[PBEsol, Reuss's bound at 300 K] TmTl3 in Pm-3m: Reuss bulk modulus at 300 K by PBEsol = 52 GPa
[PBEsol, Reuss's bound at 300 K] ZrTa in P4/nmm: Reuss bulk modulus at 300 K by PBEsol = 126 GPa
[PBEsol, Reuss's bound at 300 K] Ga2Al7 in Cmmm: Reuss bulk modulus at 300 K by PBEsol = 68 GPa
[PBEsol, Reuss's bound at 300 K] SrCdBi2 in I4/mmm: Reuss bulk modulus at 300 K by PBEsol = 30 GPa
[PBEsol, Reuss's bound at 300 K] Tm2Cd5Zn2 in C2/m: Reuss bulk modulus at 300 K by PBEsol = 67 GPa
[PBEsol, Reuss's bound at 300 K] SrRu4As12 in Im-3: Reuss bulk modulus at 300 K by PBEsol = 129 GPa
[PBEsol, Reuss's bound at 300 K] Fe4ZnB4 in Pmmn: Reuss bulk modulus at 300 K by PBEsol = 197.5 GPa
[PBEsol, Reuss's bound at 300 K] BaAu2Si2 in I4/mmm: Reuss bulk modulus at 300 K by PBEsol = 83.9 GPa
[PBEsol, Reuss's bound at 300 K] YHgTlPb in P42/mmc: Reuss bulk modulus at 300 K by PBEsol = 56.1 GPa
[PBEsol, Reuss's bound at 300 K] Hf6PtAl2 in P-62m: Reuss bulk modulus at 300 K by PBEsol = 125 GPa
[PBEsol, Reuss's bound at 300 K] Sc2Ni4PbSn in P4/mmm: Reuss bulk modulus at 300 K by PBEsol = 127 GPa
[PBEsol, Reuss's bound at 300 K] BaPd2P4 in I4/mmm: Reuss bulk modulus at 300 K by PBEsol = 97.9 GPa
[PBEsol, Reuss's bound at 300 K] BaTaNbO6 in P-6: Reuss bulk modulus at 300 K by PBEsol = 79.8 GPa
[PBEsol, Reuss's bound at 300 K] Ga5Si11As4 in R3m: Reuss bulk modulus at 300 K by PBEsol = 79 GPa
[PBEsol, Reuss's bound at 300 K] AcPdSn in Pnma: Reuss bulk modulus at 300 K by PBEsol = 72.9 GPa
[PBEsol, Reuss's bound at 300 K] MnZr6I12 in R-3: Reuss bulk modulus at 300 K by PBEsol = 14.5 GPa
[PBEsol, Reuss's bound at 300 K] Al4CO4 in Cmc21: Reuss bulk modulus at 300 K by PBEsol = 123.1 GPa
[PBEsol, Reuss's bound at 300 K] Th3As4 in I-43d: Reuss bulk modulus at 300 K by PBEsol = 103.7 GPa
[PBEsol, Reuss's bound at 300 K] NaBiTe2 in R-3m: Reuss bulk modulus at 300 K by PBEsol = 26.5 GPa
[PBEsol, Reuss's bound at 300 K] Ti5Si3C in P63/mcm: Reuss bulk modulus at 300 K by PBEsol = 156.9 GPa
[PBEsol, Reuss's bound at 300 K] BaNb2O6 in Pbam: Reuss bulk modulus at 300 K by PBEsol = 110.1 GPa
[PBEsol, Reuss's bound at 300 K] Ac4Ir3 in I-43d: Reuss bulk modulus at 300 K by PBEsol = 69.6 GPa
[PBEsol, Reuss's bound at 300 K] SrZr3N4 in R-3m: Reuss bulk modulus at 300 K by PBEsol = 200 GPa
[PBEsol, Reuss's bound at 300 K] BaSi8 in P-3m1: Reuss bulk modulus at 300 K by PBEsol = 71.9 GPa